When the reaction MoO2Cl2 → MoOCl2* + O* at a full inhibitor layer of butanethiol (bound by BuSH → C4H9S* + ½ H2; 5.7 per nm²), less one molecule per cell, on bare (0001) face of ruthenium (in-plane cell area 1.57 nm²) is calculated with r²SCAN+rVV10 (remark: the inhibitors move aside, over an unknown barrier), the reacting Mo···O separation at the transition state is 2.05 Å and the reacting O···Ru separation at the transition state is 2.13 Å. When AlN (wurtzite), Mg content 25% and Sn content 25% of cation sites (fully relaxed, single Al24Mg12Sn12N48 SQS, single domain) is calculated with r2SCAN (remark: the same calculation in r2SCAN+rVV10 missed its lab check), the piezoelectric tensor component d33 is 7.7 pm/V, the piezoelectric tensor component d31 is -3.2 pm/V, the piezoelectric tensor component d15 is -4.3 pm/V and the thin-film piezoelectric coefficient d33,f along c, substrate-clamped is 5.53 pm/V. When a free-standing (110) slab of tetragonal (P42/nmc) HfO2 with 2 cation layers (indices in the a, b, c = 3.6, 3.6, 5.2 Å setting, adsorbate-free, no symmetry breaking allowed) is calculated with one-shot HSE06 on r²SCAN+rVV10 orbitals and geometries (remark: this method missed its lab check; keeps its phase only while its symmetry is held; the k-mesh can miss a band edge), the ionization energy from the bulk VBM averaged over both surfaces is 8.39 eV. When perovskite-phase BaTiO3 (coherently strained (001) film, biaxial ε_∥ = -2%, P4mm symmetry, referred to pseudocubic axes with b ≥ a) is calculated with PBEsol (remark: not checked against measurements), the a is 3.910 Å, the lattice parameter b is 3.910 Å, the c is 4.114 Å, the V per formula unit is 62.91 Å3 and the average M–X–M angle between connected octahedra is 173.3 °. We ran r²SCAN+rVV10 on the reaction OH* + aniline → NHPh* + H2O on hydroxylated monoclinic ZrO2 (-111) surface with a bridging OH density of 4.5 nm⁻² (in-plane cell area 1.33 nm²) and found that its Zr-N distance of the bond formed in the reaction, in the product geometry is 2.18 Å. We ran ωB97M-V/C-PCM//B3LYP-D4 on the aqueous oxidation of the Si-H bond of Si(OSiH3)3-H (a cluster model of silicon's native oxide) by peracetic acid (multistep oxidation in 1 M etchant with 3 extra explicit solvent waters) (remark: this method missed its lab check; in ωB97M-V/SMD it lies below a neighboring minimum, so is no barrier from that side) and found that its first transition-state free energy with respect to infinitely separated reactants (silicon–oxygen bond formation and hydrogen transfer, 25 °C) is 82.7 kJ mol⁻¹. When gaseous Rh(PH3) (name: (phosphine)rhodium) is calculated with ωB97M-V//ωB97X-D3(BJ), the spin multiplicity of the ground state is 2. When the gas-phase dissociative ionization e⁻ + MoCpH(CO)3 → MoCpH(CO)2⁺ + CO + 2 e⁻ is calculated with ωB97M-V//ωB97X-D3(BJ) (remark: not checked against measurements; far from the other functionals), the thermochemical onset at 0 K is 9.10 eV. When Co on Al's site in α-Al2O3 (R-3c) (charge -1, 3 unpaired electrons) is calculated with HSE06, the distance between Co and its 3 nearest O neighbours is 1.96 Å, the Co–O bond-stretching stiffness for each of the 3 O atoms closest to Co is 8.1 eV/Å², the distance from Co to each of its 4th through 6th closest O neighbors is 2.13 Å and the radial spring constant between cobalt and the 4th to 6th closest oxygen atoms is 2.3 eV/Å². When the reaction CN* → C* + N* on Rh(111) precovered with 4.0 C per nm² (1.01 nm² cell) is calculated with rev-vdW-DF2 (remark: this method missed its lab check on clean surfaces' barriers), the transition-state energy relative to the separately adsorbed products is 1.55 eV and the difference in gas-referenced transition-state energy between the covered and clean surfaces (covered − clean) is 0.80 eV. We ran harmonic transition-state theory on optB88-vdW//rev-vdW-DF2 on the reaction Ta(CH3NCH2)(N(CH3)2)4* → Ta(N(CH3)2)4* + CH3NCH2* on Si-terminated TaSi2(10-12) (remark: the same calculation in rev-vdW-DF2 missed its lab check on barriers; an earlier saddle may be higher) and found that its base-10 logarithm of the forward reaction rate constant in s⁻¹ at 200 °C is 1.2, its base-10 logarithm of the forward reaction rate constant in s⁻¹ at 300 °C is 3.2, its base-10 logarithm of the forward reaction rate constant in s⁻¹ at 400 °C is 4.6 and its log10 of the reverse rate constant in s⁻¹ at 300 °C, per site at unit coverages is -7.9. We ran r²SCAN+rVV10//rev-vdW-DF2 on the reaction Al(EtCp)I* → Al(EtCp)* + I* on Al/Co-terminated CoAl(110) (remark: the same calculation in rev-vdW-DF2 missed its lab check; an earlier saddle may be higher; the slab's lower magnetic state isn't used) and found that its activation energy (E_a) relative to the adsorbed reactant state is 0.62 eV. When SiH3CH3* dissociation into CH3* and SiH3* on the Ni/Si-terminated NiSi(111) surface is calculated with harmonic transition-state theory on RPBE//rev-vdW-DF2 (remark: the reactant is unbound in this method, so this means little), the base-10 logarithm of the forward reaction rate constant in s⁻¹ at 200 °C is -4.4, the base-10 logarithm of the forward reaction rate constant in s⁻¹ at 300 °C is -1.6 and the base-10 logarithm of the forward reaction rate constant in s⁻¹ at 400 °C is 0.3. We ran r²SCAN+rVV10//rev-vdW-DF2 on the formation of TiBr* and an adsorbed bromine atom from TiBr2* on silicon-terminated C49-type TiSi2(021) (Miller indices for a < c < b) (remark: the same calculation in rev-vdW-DF2 missed its lab check) and found that its activation energy (E_a) relative to the adsorbed reactant state is 0.19 eV. We ran HSE06 on r²SCAN geometries on a Ga atom (bonded to 4 O; 2.78 Å from the defect) at interstitial H (charge -1; as a hydroxyl; nearest metals Ga at 2.2 Å, Ga at 2.3 Å, Ga at 2.6 Å, Zn at 2.7 Å and Ga at 2.8 Å) in a-InGaZnO4 (cooling rate 270 K/ps) (remark: such values missed their lab check; a learned potential made the glass; metals trap two of the electrons, and in HSE06 such forms are almost never as stable as charge +1; includes a lasting rearrangement of the glass) and found that its nuclear quadrupole coupling constant C_Q of ⁷¹Ga is 28.4 MHz. When (101) cleavage of indium metal (I4/mmm) (body-centred tetragonal structure) is calculated with r2SCAN (remark: this method missed its lab check; in r2SCAN the structure is unstable, or nearly so, even before it's strained; leaves out plastic flow and lattice trapping), the ideally brittle (Griffith) mode I toughness, minimised over crack front orientation is 0.112 MPa m^0.5 and the mode I critical stress intensity factor from the Griffith criterion, maximized over crack-front directions is 0.136 MPa m^0.5. When an isolated Mn⁰–Hg⁰ atom pair (unrestricted formalism, lowest electronic state obtained) is calculated with scalar-relativistic r²SCAN, the excess of α over β electrons at an interatomic distance of 1.3 Å is 5, the excess of α over β electrons at an interatomic distance of 1.4 Å is 5, the excess of α over β electrons at an interatomic distance of 1.5 Å is 7, the excess of α over β electrons at an interatomic distance of 2.2 Å is 5, the excess of α over β electrons at an interatomic distance of 2.4 Å is 5 and the excess of α over β electrons at an interatomic distance of 2.6 Å is 5. We ran PBEsol on HSE06 geometries on a Fe substitutional on Hf in ordered Hf0.5Zr0.5O2 (Pc) (polar orthorhombic phase, Hf and Zr in alternate (001) planes, charge +2, spin 2, about C1 symmetry, nucleus: O with 1 Fe at 1.85 Å, 2 Zr at 2.19 to 2.65 Å and 1 Hf at 2.35 Å, 1.85 Å from the atom with the most spin) (remark: a lower, rearranged state exists; the ground state is unsure) and found that its ¹⁷O Fermi contact term is -1.99 MHz, its anisotropic ¹⁷O hyperfine coupling constant b (A∥ = a + 2b) is 3.76 MHz, its ¹⁷O quadrupole coupling constant is -4.85 MHz and its local spin population from Voronoi analysis is 0.117 electrons. We ran transition-state theory on HSE06-D3(BJ)//r²SCAN+rVV10 on the reaction OH* + BuPO3H2 → O2P(OH)Bu* + H2O (BuPO3H2 = butylphosphonic acid) on Cu2O(100) with 5.6×10¹⁴ cm⁻² bridging OH (copper native oxide model) (surface cell area 1.43 nm², p = 10 Pa) (remark: r2SCAN+rVV10 missed its lab check on sticking probabilities) and found that its log₁₀ of the net reaction rate per surface site (s⁻¹) at 150 °C, side reactions ignored is 4.3, its log₁₀ of the net reaction rate per surface site (s⁻¹) at 250 °C, side reactions ignored is 4.3, its log₁₀ of the net reaction rate per surface site (s⁻¹) at 350 °C, side reactions ignored is 4.2 and its log₁₀ of the net reaction rate per surface site (s⁻¹) at 450 °C, side reactions ignored is 4.0. When S substituting for W at the coincidence interface of tetragonal WSi2(110) with Si-terminated 3C-SiC(111) (areal solute density 1/0.71 nm⁻², commensurate 4:9 surface cells, θ = 0.2°, ε(SiC) = -1.7%, -2.5%) is calculated with RPBE (remark: the same calculation in r2SCAN missed its lab check; an idealized interface, with no sites tried inside the SiC), the Rice-Wang embrittlement energy per solute atom, signed negative for embrittlers and positive for cohesion enhancers, solute ending up on the WSi2 fracture surface is -1.75 eV. We ran r2SCAN on an O atom (bonded to 3 Ga and 1 Zn; to 2 Ga and 1 Zn without the defect; 2.59 Å from the defect) at interstitial H (charge -1; as H on metal; nearest metals Ga at 1.7 Å, Ga at 1.7 Å, Ga at 2.8 Å, Ga at 3.1 Å and Zn at 3.3 Å) in amorphous indium gallium zinc oxide with an atomic ratio of In:Ga:Zn = 2:1:1 (remark: not checked against measurements; a learned potential made the glass; usually not the lowest form at this charge; without the cell's charged background, about 0.2 eV higher per unit of positive charge; with the core hole its sign may differ) and found that its initial-state O 1s core-level shift (CLS) from the mean O binding energy in the defect-free film is 0.15 eV and its initial-state O 1s core-level shift (CLS) from the same atom's binding energy in the pristine structure is 0.31 eV. When aqueous [Ir(NH3)3(H2O)3]⁴⁺ (octahedral, doublet) is calculated with B3LYP-D4/C-PCM with no outer waters, the shortest bond length from Ir to ammonia is 2.046 Å, the longest bond length from Ir to ammonia is 2.063 Å, the length of the shortest Ir–OH₂ bond is 2.008 Å and the maximum Ir–O(water) bond length is 2.099 Å. When a Fe substitutional on Ti in anatase titanium(IV) oxide (charge -1, spin 5/2, about D2d symmetry, nucleus: Ti with 6 O at 1.87 to 1.99 Å, 3.75 Å from the atom with the most spin, mean of 4 alike) is calculated with DD-PBE0 on HSE06 geometries, the local spin population from Voronoi analysis is 0.025 electrons. We ran PBEsol on vacancy-mediated Cu diffusion on the Ti sublattice in alpha-titanium (P6_3/mmc) (path: the lowest for long-range travel within one plane) (remark: a rival form or path lies close; this method missed its lab check) and found that its lowest eigenvalue of the saddle-point elastic dipole tensor relative to the orientation-averaged ground state (positive for lattice expansion) is -0.9 eV, its second-largest eigenvalue of the migration dipole tensor P_sad − ⟨P_gs⟩, ground state averaged over its orientations, positive sign for dilation is -0.5 eV and its highest principal value of the activation elastic dipole tensor (saddle point minus orientation-averaged ground state, positive for expansion) is 6.4 eV. When interstitial F next to interstitial F in wurtzite GaN (P63mc) (charge -1, spin 1/2, about Cs symmetry, nucleus: Ga with 4 N at 1.96 to 1.97 Å, 2.46 Å from the atom with the most spin) is calculated with r²SCAN on HSE06 geometries (remark: the isotropic part lacks core polarization; in a test radical the isotropic part was over 25% off the all-electron value), the gallium-69 contact hyperfine constant is -88.7 MHz and the ⁶⁹Ga anisotropic hyperfine parameter b (A∥ = a + 2b) is 2.25 MHz. We ran HSE06 on r²SCAN geometries on an O atom (neighbours Ga at 1.81 Å (which has 3 O), In at 2.07 Å (5 O), In at 2.16 Å (5 O); 2.71 Å from the defect) at an O vacancy (charge +1; the missing O was bonded to 1 In and 2 Ga; nearest metals Ga at 1.8 Å, In at 2.3 Å, Ga at 3.0 Å, Zn at 3.1 Å and Ga at 3.4 Å) in amorphous indium gallium zinc oxide with an atomic ratio of In:Ga:Zn = 1:1:2 (remark: not checked against measurements; a learned potential made the glass; it may ionize in a larger cell; this form is never the stable one in HSE06) and found that its one-third of the trace of the ¹⁷O hyperfine tensor is -114 MHz, its principal ¹⁷O HFCC (smallest in magnitude) is -100 MHz, its ¹⁷O hyperfine tensor eigenvalue of second-largest magnitude is -101 MHz and its principal ¹⁷O HFCC (largest in magnitude) is -140 MHz. When the reaction Si-O + H2O → Si-OH + H-O of one molecule with one Si-O bond in Na2Si2O5 with an amorphous structure (at one 1.57 Å bond between the attacked Si (bonded to 4 O) and the leaving O (bonded to 1 Si and 3 Na, at 92°, 100° and 147° to the bond), selected for its low transition state) is calculated with r²SCAN+rVV10 (remark: a learned potential made the glass), the computed band gap at Γ of the host cell before the molecule is added is 3.90 eV and the computed E_g (supercell, Γ, pre-reaction complex) is 3.96 eV. We ran B3LYP-D4/C-PCM on the intermediate in the aqueous cleavage of the Zn-O bond of Zn(OH)(H2O)2-OGa(OH)2(H2O) (a cluster model of an oxide of In, Ga, Zn or Sn, such as IGZO or ITO) by HF with H3O⁺ (3 further explicit waters, etchant at 1 mol/L, its parts already together, a path on which the metal first binds the new group; at this point: with the bond whole and a new group other than water on the metal) and found that its Zn–O_LG distance (LG: leaving group) is 2.019 Å, its length of the new Zn-F bond is 2.020 Å and its bond angle between the newly attached and departing groups is 96 °. When HBr-induced splitting of InCl2(H2O)-AsH2 (InAs model cluster) at its In–As bond under aqueous conditions (3 additional explicit water molecules, 1 M preassociated etchant, incoming ligand binds to the metal first) is calculated with ωB97M-V/C-PCM//B3LYP-D4 (remark: this method missed its lab check; the change with temperature is unreliable; the metal has fewer neighbors than in many solids, so may react far more easily than its film; the metal may hold too few waters; ωB97M-V's barriers on metals are below measured ones), the log10 of the per-bond transition state theory rate in s⁻¹ at 80 °C with 1 M preformed etchant complex is 4.5. We ran HSE06 ΔSCF on r²SCAN+rVV10 geometries on a C atom (bonded to 3 H and P; one of 3 alike) of gaseous trimethyl(trimethylphosphine)gold (AuMe3(PMe3)) (single molecule in vacuum) (remark: its lab check passed, but lacked some of these elements) and found that its C 1s core-electron binding energy (CEBE) relative to vacuum after calibration to a single measured line is 290.85 eV and its ΔE_B(C 1s) relative to C bound to 4 H in CH4(g) is 0.01 eV. We ran r²SCAN+rVV10 on atomic Cl adsorbed on bare θ-TaN(0001), ending in Ta (coverage of 1.12 nm⁻²) (remark: the surface is metastable, as it has a lower form) and found that its net charge of the adsorbed species by Bader partitioning is -0.70 e, its change in surface work function due to the adsorbate is -0.27 eV and its absolute Hirshfeld spin moment of the adsorbate is 0.00 μ_B. We ran ωB97M-V//ωB97X-D3(BJ) on gaseous PdF2 (name: palladium difluoride) (remark: a ground state's spin is unsure) and found that its Pd 4d character of the orbital vacated on vertical ionization is 57 %, its F 2p character of the orbital vacated on vertical ionization is 42 % and its √⟨r²⟩ of the orbital emptied upon vertical ionization is 1.4 Å.